- MnFe₅Al₆ [C2/m, no. 12], double counting: fixed, bands: r2scan, kelvin: 600: r²SCAN+DMFT at 600 K with a fixed double counting resistivity change with the assumed scattering rate scaled by 0.1 50 %
- cubic strontium tin oxide [Pm3̄m, no. 221]: TASK TASK-calculated energy separation between the lowest direct gap and the fundamental gap 0.87 eV
- Mg₂CdS₃ [Fdd2, no. 43]: a photodiode's simulation (drift-diffusion, with HSE06's gap and AMSET on r²SCAN's bands) (remark: for evenly absorbed light, since the calculation absorbs none) photodiode 3 dB bandwidth 7.57 GHz, saturation current density J_sat 2290.5 A/cm²
- SbTeSe₃ [P2₁/m, no. 11], (113)-oriented surface: r²SCAN+rVV10 work function Φ 5.00 eV
- KMgAsO4 [R-3]: r²SCAN r2SCAN electronic dielectric constant 2.51
- Y₂Ge₃ [Immm, no. 71]: r²SCAN shear modulus G 51 GPa, E 126 GPa
- Cu₂InBSe₄ [I4̄, no. 82]: r²SCAN+rVV10 shear modulus G 32 GPa, E 85 GPa
- Sc₂Cu₅Ga₃ [R3̄m, no. 166]: r²SCAN ΔH_f -0.35 eV per atom